{"compound": "FeIr3", "space_group": "P4/mmm, #123", "system": "Pd incorporated on the Fe sublattice, 1 in 8", "method": "SevenNet-0 (machine-learned potential)", "substitution energy [eV]": 0.83}